Calculated properties

With r²SCAN+rVV10, we obtain for a gain peak (mostly the O-C stretch of CH3 bonded to O) in the infrared difference spectrum (after less before, reacting groups only, field normal to the surface, 20 cm-1 line width) of the step O-Hf(OMe)3* + H2O → O-Hf(OH)(OMe)2* + MeOH (earlier: Hf(OMe)4 monomer binds at O-H and loses OMe as MeOH) on alpha-cristobalite SiO2 (101) surface carrying 4.9 × 10¹⁴ single silanols/cm² (in-plane cell area of 1.6 nm²) (remark: not checked against measurements; the product may have lower forms) a ΔI_IR gained per cell (equal-height single line) of 13 km/mol.